crystal	symmetry	case	method	remark	result
Fe2Co	Fmmm	(001) surface, 12.1 Å film	PBE	-	density of electronic states g(E) within roughly 0.2 eV on either side of the Fermi level 0.787 states/eV per atom; spin polarization near the Fermi level -55.37 %; maximum local spin moment 2.697 μ_B
orthorhombic CoNiB	Ima2	(010) slab, 9.8 Å film	PBEsol	-	density of electronic states g(E) within roughly 0.2 eV on either side of the Fermi level 0.954 states/eV per atom; spin polarization near the Fermi level -16.60 %; maximum local spin moment 1.228 μ_B
hexagonal HfMoN2	P-6m2	(11-20) slab, 7.2 Å film	PBE	-	density of electronic states g(E) within roughly 0.2 eV on either side of the Fermi level 0.316 states/eV per atom
orthorhombic WMoSi4	Cmme	(110) slab, 5.9 Å film	PBEsol	-	density of electronic states g(E) within roughly 0.2 eV on either side of the Fermi level 0.547 states/eV per atom
Ru	-	(111) film, about 11 Å thick	r2SCAN	-	density of electronic states g(E) within roughly 0.2 eV on either side of the Fermi level 1.193 states/eV per atom
ZrN	-	(10-10) film, about 8 Å thick, with As for the outermost N	PBEsol	-	density of electronic states g(E) within roughly 0.2 eV on either side of the Fermi level 0.478 states/eV per atom
orthorhombic MoPt2	Immm	(001) slab, 4.1 Å film	PBEsol	-	density of electronic states g(E) within roughly 0.2 eV on either side of the Fermi level 1.942 states/eV per atom
TiCrSb2	-	slab model of the (10-10) surface, about 14 Å thick, with P for the outermost Sb	r2SCAN	doubtful	density of electronic states g(E) within roughly 0.2 eV on either side of the Fermi level 0.463 states/eV per atom; spin polarization near the Fermi level -3.72 %; maximum local spin moment 2.983 μ_B
orthorhombic NbW	Cmmm	(010) slab, 11.4 Å film	LDA	-	density of electronic states g(E) within roughly 0.2 eV on either side of the Fermi level 0.858 states/eV per atom
Ti2Co3Al3	R3m	(11-20) surface, 5.5 Å film	r2SCAN	doubtful	density of electronic states g(E) within roughly 0.2 eV on either side of the Fermi level 0.671 states/eV per atom; spin polarization near the Fermi level -27.52 %; maximum local spin moment 2.067 μ_B
B27 TiSi	-	(001) slab, 12.5 Å film	r2SCAN	-	density of electronic states g(E) within roughly 0.2 eV on either side of the Fermi level 0.731 states/eV per atom
PtNiGe2	Pmc21	-	LDA	-	density of electronic states g(E) within roughly 0.2 eV on either side of the Fermi level 0.303 states/eV per atom
monoclinic PtNiGeSi	P21	-	r2SCAN	-	density of electronic states g(E) within roughly 0.2 eV on either side of the Fermi level 0.395 states/eV per atom
Fe2O3	R-3c	(10-11) surface, 7.8 Å film	PBEsol	doubtful: the average over energy may be far from the value at the Fermi level itself, and can even change the other way	density of electronic states g(E) within roughly 0.2 eV on either side of the Fermi level 0.623 states/eV per atom
tetragonal HfCoNiSi2	I-4m2	(100) slab, 3.7 Å film	PBE	-	density of electronic states g(E) within roughly 0.2 eV on either side of the Fermi level 0.624 states/eV per atom
SnCSi6	R3m	(11-20) surface, 7.5 Å film	LDA	-	density of electronic states g(E) within roughly 0.2 eV on either side of the Fermi level 0.214 states/eV per atom